{"compound": "β-Si3N4", "space_group": "P63/m", "system": "vacancy of N next to a vacancy of Si, charge +1, spin 1, on the N site with 3 Si at a mean 1.73 Å, about C1 symmetry, nucleus: Si with 4 N at 1.70 to 1.75 Å, 1.7 Å from the atom with the most spin", "method": "PBEsol on HSE06 geometries", "remark": "the isotropic part lacks core polarization", "isotropic part of the ²⁹Si hyperfine tensor [MHz]": 10.0, "anisotropic HF interaction constant b for ²⁹Si (defined by A∥ = a + 2b) [MHz]": -0.83}